First-principles data

compound & method & remark & result \\
\hline
Ce/Ag(111) (single adatom) & r2SCAN+rVV10 & - & shortest distance to an Ag atom at the most stable adsorption site 2.94 angstrom; perpendicular height over the clean surface's highest atom, in the most favorable site 2.30 angstrom; atoms-in-molecules (AIM) charge at the lowest-energy site 1.34 e; adatom local spin magnetic moment, magnitude, by Hirshfeld analysis at the energetically most favourable site 1.73 Bohr magnetons \\
a single Co adatom on one layer of pseudomorphic Ag on Mo(110) & r2SCAN+rVV10 & the clean slab's structure differs between functionals; the added element's arrangement is assumed & adatom–Ag bond length (shortest) at the lowest-barrier diffusion transition state 2.50 angstrom; height above the topmost atom of the clean surface at the saddle point of the lowest-barrier hop 1.96 angstrom; Bader charge at the saddle point of the lowest-barrier hop 0.19 e; absolute Hirshfeld spin moment of the adatom at the saddle point of the easiest hop 2.19 Bohr magnetons \\
a single Ru adatom on two layers of pseudomorphic Ag on W(110) & r2SCAN+rVV10 & the adatom is partly embedded, or the surface buckles under it; probably depends on the cell's size; the added element's arrangement is assumed & shortest distance to an Ag atom at the most stable adsorption site 2.68 angstrom; perpendicular height over the clean surface's highest atom, in the most favorable site 1.92 angstrom; atoms-in-molecules (AIM) charge at the lowest-energy site 0.11 e; adatom local spin magnetic moment, magnitude, by Hirshfeld analysis at the energetically most favourable site 2.68 Bohr magnetons \\